{"formula": "Pd5InAs", "sg": "P4/mmm", "xc": "DFT (r2SCAN)", "energy of formation [eV/atom]": -0.52}
{"formula": "Ti2Ta2C3", "sg": "R-3m", "xc": "DFT (r2SCAN)", "energy of formation [eV/atom]": -0.89}